Simulation summary

HSE12s gives SbN2SeS (C2/m) (remark: doubtful: it includes the strain energy of another functional's geometry) a ΔE_mix vs. C2/m SbN2Se2 and C2/m SbN2S2 of 0.191 meV per atom.